Calculated properties

With r2SCAN meta-GGA, we obtain for orthorhombic Ba1 In2 Ir1 in #63 (+0.5% (001) biaxial strain) a distance from In to its farthest first-shell neighbor of 3.112 Å.
With r2SCAN meta-GGA, we obtain for orthorhombic Hf3 In1 O1 in #63 (-3% (001) biaxial strain) a distance from In to its farthest first-shell neighbor of 3.166 Å and a lattice strain perpendicular to the (001) planes of 2.627 %.
With r2SCAN meta-GGA, we obtain for orthorhombic In2 N1 Zn1 in #63 (-1.5% uniaxial strain parallel to [100]) a distance from In to its farthest first-shell neighbor of 2.696 Å and an average lateral strain of 0.402 %.
Calculations on triclinic B1 Ga1 In2 N1 P3 in #1 (-1% (010) biaxial strain) with HSE06 hybrid DFT yield a distance from In to its farthest first-shell neighbor of 2.653 Å and a lattice strain perpendicular to the (010) planes of 0.671 %.
With r2SCAN meta-GGA, we obtain for monoclinic Ba1 In2 O4 in #11 (-1.6% (100) biaxial strain) a distance from In to its farthest first-shell neighbor of 2.260 Å and a lattice strain perpendicular to the (100) planes of 1.074 %.
With HSE06 hybrid DFT, we obtain for orthorhombic Ga4 In1 P3 Sb2 in #44 (+1.6% uniaxial strain parallel to [001]) a distance from In to its farthest first-shell neighbor of 2.755 Å and an average lateral strain of -0.464 %.
With r2SCAN meta-GGA, we obtain for orthorhombic As2 Bi3 Ga3 In2 in #44 (+0.75% (001) biaxial strain) a distance from In to its farthest first-shell neighbor of 2.876 Å and a lattice strain perpendicular to the (001) planes of -0.761 %.
With DFT (PBEsol), we obtain for wolframite InTaO$_{4}$ in #13 (-2% uniaxial strain parallel to [100]) a distance from In to its farthest first-shell neighbor of 2.220 Å and an average lateral strain of 0.793 %.
Calculations on monoclinic In2 Ni3 Te2 in #12 (+0.5% (100) biaxial strain) with r2SCAN meta-GGA yield a distance from In to its farthest first-shell neighbor of 2.689 Å and a lattice strain perpendicular to the (100) planes of -0.537 %.
Calculations on orthorhombic Al1 In7 Sb8 in #38 (-3% uniaxial strain parallel to [010]) with HSE06 hybrid DFT yield a distance from In to its farthest first-shell neighbor of 2.858 Å and an average lateral strain of 0.771 %.
Calculations on orthorhombic In1 Mg1 Ru1 in #38 (-1.2% (001) biaxial strain) with r2SCAN meta-GGA yield a distance from In to its farthest first-shell neighbor of 3.539 Å and a lattice strain perpendicular to the (001) planes of 0.872 %.
Calculations on Ta7In in Cmmm with r2SCAN meta-GGA yield a distance from In to its farthest first-shell neighbor of 3.397 Å.
With r2SCAN meta-GGA, we obtain for Mg2In4AlZnSn4 in I222 (-1.5% biaxial strain in the (010) plane) a distance from In to its farthest first-shell neighbor of 3.320 Å and a lattice strain perpendicular to the (010) planes of 0.875 %.
With HSE06 hybrid DFT, we obtain for monoclinic Al1 As5 In4 in #8 (-0.75% (100) biaxial strain) a distance from In to its farthest first-shell neighbor of 2.648 Å and a lattice strain perpendicular to the (100) planes of 0.536 %.
Calculations on orthorhombic In2 N6 Sc3 Y1 in #38 with r2SCAN meta-GGA yield a distance from In to its farthest first-shell neighbor of 2.406 Å.